Simulation summary

tetragonal MnCu₂SiSe₄ [I4̄2m, #121], ε_biax = +1.6% in the (001) plane
functional: DFT (PBEsol)
remark: without LO-TO splitting
highest zone-center phonon: 383 cm-1

tetragonal NbTa₂Sb [P4₂/mmc, #131]
functional: DFT (LDA)
formation energy: -0.21 eV/atom

rhombohedral nickel monoselenide [R3̄m, #166]
functional: BEEF-vdW
calculated band gap: 0.00 eV

monoclinic AgLaCaS₃ [P2₁/m, #11]
functional: PET-OMat-S (machine-learned potential)
remark: without LO-TO splitting
highest zone-center phonon: 282 cm-1